First-principles data

Task: estimate the BLYP result for X2-Y2SiO5 [C2/c] (remark: of the electrons alone, at long wavelengths).
Answer: index of refraction 1.84 and optical anisotropy Δn 0.0254
Experimentally, Y2SiO5 (C2/c) has a refractive index of 1.8 (monoclinic C, single crystal).

Task: estimate the RPBE result for BaGa2Ge2O8 [P21/c] (remark: of the electrons alone, at long wavelengths).
Answer: index of refraction 1.74 and optical anisotropy Δn 0.0290

Q: What does PBE+D3 give for gamma-CuBr [F-43m] (remark: of the electrons alone, at long wavelengths)?
A: The index of refraction is 2.49 and the optical anisotropy Δn is 0.000.
In the lab, it shows a refractive index of 2.011 (cubic, at 1064 nm).

Q: What does HSE06 give for alpha-Al2O3 [R-3c] (remark: of the electrons alone, at long wavelengths)?
A: The index of refraction is 1.74 and the optical anisotropy Δn is 0.00730.
In experiments on it, the refractive index is 1.77 (corundum, 298 K) and the size of the birefringence is 0.008 (corundum, single crystal, visible).